When diffusion of the N self-interstitial along the (10-12) twin boundary in WC-type TaN is calculated with RPBE (remark: not checked against measurements), the segregation energy relative to the same defect in bulk TaN (negative = favourable) is -4.68 eV.